Computed values

compound & case & method & remark & net Bader charge of the aluminum atom in the ground state [e] & Bader atomic charge q(Al) in the core-hole final state, hole charge counted [e] \\
\hline
amorphous Al2O3 with 7.2 OH per nm² & surface Al atom (bonded to 4 O, and to F of the adsorbate; 2.4 Å below the adsorbate-free surface's top heavy atom) beside intact adsorbed MoF6, coverage 0.90 per nm² & r2SCAN on r2SCAN+rVV10 geometries & one small patch, and a learned potential made the glass; the surface is metastable, as it has a lower form; includes a rearrangement of the slab; at best metastable, as a reacted form is lower; a bond of the surface opens & 2.51 & 2.97 \\